Computed values

Formula	Space group	Method	Remark	Γ-point LO phonon wavenumber [cm^-1]	lab value
WOCl$_4$ (tungsten tetrachloride oxide)	I4	PBE0	the highest of several in any direction	970	-
BaMnO$_3$ (barium manganese trioxide)	P6$_3$mc	RPBE	the highest of several in any direction	634	-
tetragonal neodymium orthovanadate	-	PBE+D3	the highest of several in any direction	929	-
zircon-type ScPO4	I41/amd	revPBE	the highest of several in any direction	1136	-
spinel zinc cobaltite	-	HSEsol	the highest of several	766	-
BiTeI (bismuth tellurium iodide)	P3m1	revPBE+D3	the highest of several in any direction	157	-
ilmenite nickel titanium trioxide	-	revPBE+D3	D3 may have made this false; the highest of several in any direction	698	-
tetragonal bismuth(III) oxychloride	P4/nmm	GGA-PBE	the highest of several in any direction	510	-
rock-salt YbS	Fm-3m	vdW-DF3-opt2	the same as its TO mode, since it is a metal in this method	233	zone-centre LO phonon 276 cm⁻¹ (77 K, IR)
pyrophanite (manganese metatitanate)	R$\bar{3}$	HSE	the highest of several in any direction	768	-
tetragonal barium molybdate(VI)	-	r²SCAN+D3	the highest of several in any direction	916	-
rutile-type manganous fluoride	-	revPBE+D3	D3 may have made this false; the highest of several in any direction	466	-
YVO$_4$ (yttrium vanadate)	I4$_1$/amd	RPBE	the highest of several in any direction	908	-
rock-salt lanthanum monosulphide	Fm$\bar{3}$m	r²SCANh	the same as its TO mode, since it is a metal in this method	262	-
LiNiPO4	Pnma	GGA-PBE	the highest of several in any direction	1105	-
scheelite lithium yttrium tetrafluoride	-	RPBE	the highest of several in any direction	526	-
Cs2SnI6	Fm-3m	HSEsol	the highest of several	184	-
α-sodium tetrathiophosphate	-	HSE06+D3	the highest of several in any direction	589	-
sellaite (magnesium difluoride)	-	r²SCAN	the highest of several in any direction	628	-
spinel zinc gallium oxide	-	HSE06+D3	the highest of several	696	-
matlockite-type bismuth(III) oxybromide	-	HSE	the highest of several in any direction	538	-
β-triniobium octabromide	-	GGA-PBE	the highest of several in any direction	292	-
rock-salt europium monoselenide	-	vdW-DF2	the same as its TO mode, since it is a metal in this method	118	zone-centre LO phonon 182 cm⁻¹ (face centered cubic)
Ruddlesden-Popper distrontium titanate	-	r²SCAN+rVV10	the highest of several in any direction	742	-
wulfenite (lead molybdenum oxide)	I4$_1$/a	r²SCAN	the highest of several in any direction	896	-
Na$_2$Ti$_3$O$_7$ (disodium trititanate)	P2$_1$/m	GGA-PBEsol	the highest of several in any direction	935	-
rutile zinc(II) fluoride	P4$_2$/mnm	BLYP	the highest of several in any direction	453	-
Na$_2$IrO$_3$ (sodium iridate)	C2/m	PBE0	the highest of several in any direction	628	-
alpha-molybdic anhydride	-	HSE06+D3	D3 may have made this false; the highest of several in any direction	1110	-
CdCl2	R-3m	r²SCAN	the highest of several in any direction	234	-
α-potassium acid fluoride	-	RPBE	the highest of several in any direction	1620	-
CuCrO$_2$ (copper(I) chromite)	R$\bar{3}$m	PBE+U	the highest of several in any direction	710	-